First-principles data

DFT-r2SCAN predicts that B₂Co₃Zn in C2/m, no. 12 has a bulk modulus of 214 GPa.